First-principles data

crystal	system	functional	remark	intrinsic-atomic-orbital (IAO) charge of O (ground state) [e]
Al2O3-on-Al0.25Ga0.75N heterostructure with (0001) substrate orientation	O atom (bonded to 3 Al at 1.83 to 2.03 Å; 1.4 Å from the defect's centre; 2.4 Å into the amorphous Al2O3 from the interface at the N face (000-1) of Al0.25Ga0.75N) at an O vacancy (charge +2; 1.7 Å into the amorphous Al2O3 from the interface at the N face (000-1) of Al0.25Ga0.75N) in a stack	hybrid DFT (HSE06)	one small model of the interface; the glass has partly ordered; includes a wider rearrangement of the stack	-0.88